Within r2SCAN, F interstitial in 2:2:1 (In:Ga:Zn) amorphous In-Ga-Zn oxide (charge -1, as a fluoride ion, with F bonded to In at 2.18 Å, Ga at 2.22 Å, In at 2.46 Å) (remark: a learned potential made the glass) is found to have a highest harmonic vibrational frequency of the defect atoms (host fixed) of 335 1/cm and a Bader charge on that F atom of -0.81 e.
O_i in a-In-Zn-O (In:Zn = 1:2) (charge -2, as an oxide ion, with O bonded to Zn at 2.00 Å, Zn at 2.00 Å, Zn at 2.07 Å, Zn at 2.08 Å) was studied in r2SCAN (remark: a learned potential made the glass), where its highest harmonic vibrational frequency of the defect atoms (host fixed) equals 510 1/cm and its Bader charge on that O atom equals -1.25 e.
O at an interstitial site in amorphous InGaZnO₄ formed by cooling at 270 K/ps (charge -2, as an oxide ion, with O bonded to Zn at 2.05 Å, In at 2.11 Å, In at 2.12 Å, Zn at 2.21 Å) was studied in r2SCAN (remark: a learned potential made the glass), where its highest harmonic vibrational frequency of the defect atoms (host fixed) equals 512 1/cm and its Bader charge on that O atom equals -1.28 e.
Cl_i in a-In-Zn-O (In:Zn = 1:1) (charge -1, as a chloride ion, with Cl bonded to In at 2.59 Å, Zn at 2.73 Å, Zn at 2.74 Å, In at 2.85 Å) was studied in r2SCAN (remark: a learned potential made the glass), where its highest harmonic vibrational frequency of the defect atoms (host fixed) equals 243 1/cm and its Bader charge on that Cl atom equals -0.70 e.
substitutional F on the O site in amorphous In-Ga-O (In:Ga = 1:2) (charge -1, as a fluoride ion, with two electrons trapped near it, with F bonded to Ga at 2.00 Å, In at 2.24 Å, In at 2.27 Å) was studied in r2SCAN (remark: a learned potential made the glass; in a larger cell the conduction band may take its electrons), where its highest harmonic vibrational frequency of the defect atoms (host fixed) equals 396 1/cm and its Bader charge on that F atom equals -0.81 e.
interstitial F in amorphous In-Ga-Zn oxide (In:Ga:Zn = 1:3:2) (charge -1, as a fluoride ion, with F bonded to Ga at 1.87 Å, Zn at 2.27 Å) was studied in r2SCAN (remark: a learned potential made the glass), where its highest harmonic vibrational frequency of the defect atoms (host fixed) equals 442 1/cm and its Bader charge on that F atom equals -0.79 e.
Within r2SCAN, substitutional N on the O site in amorphous In-Zn-O (In:Zn = 1:3) (charge -1, as a nitride ion, with N bonded to Zn at 1.89 Å, Zn at 1.94 Å, Zn at 1.96 Å, In at 2.04 Å) (remark: a learned potential made the glass) is found to have a highest harmonic vibrational frequency of the defect atoms (host fixed) of 695 1/cm and a Bader charge on that N atom of -1.47 e.
F interstitial in 1:1:2 (In:Ga:Zn) amorphous In-Ga-Zn oxide (charge state -1, fluoride ion, F–In bond lengths 2.14 and 2.17 Å) was studied in r2SCAN (remark: a learned potential made the glass), where its highest harmonic vibrational frequency of the defect atoms (host fixed) equals 381 1/cm and its Bader charge on that F atom equals -0.79 e.
Cl on O's site in amorphous In-Ga oxide (In:Ga = 1:1) (charge -1, as a chloride ion, with two electrons trapped near it, with Cl bonded to In at 2.55 Å, Ga at 2.57 Å, In at 2.62 Å) was studied in r2SCAN (remark: a learned potential made the glass; in a larger cell the conduction band may take its electrons), where its highest harmonic vibrational frequency of the defect atoms (host fixed) equals 239 1/cm and its Bader charge on that Cl atom equals -0.64 e.
the F_O defect in amorphous Ga₂O₃ (charge -1, as a fluoride ion, with two electrons trapped near it, with F bonded to Ga at 1.95 Å, Ga at 2.15 Å) was studied in r2SCAN (remark: a learned potential made the glass), where its highest harmonic vibrational frequency of the defect atoms (host fixed) equals 383 1/cm and its Bader charge on that F atom equals -0.82 e.
Within r2SCAN, interstitial F in amorphous In-Ga-Zn oxide (In:Ga:Zn = 3:1:1) (charge -1, as a fluoride ion, with F bonded to Ga at 1.95 Å, Zn at 2.12 Å, In at 2.25 Å) (remark: a learned potential made the glass) is found to have a highest harmonic vibrational frequency of the defect atoms (host fixed) of 427 1/cm and a Bader charge on that F atom of -0.80 e.
Within r2SCAN, N on O's site in amorphous In-Ga-Zn oxide (In:Ga:Zn = 5:1:6) (charge -1, as a nitride ion, with N bonded to Zn at 1.87 Å, Zn at 1.88 Å, Zn at 1.90 Å, Zn at 1.92 Å) (remark: a learned potential made the glass) is found to have a highest harmonic vibrational frequency of the defect atoms (host fixed) of 704 1/cm and a Bader charge on that N atom of -1.50 e.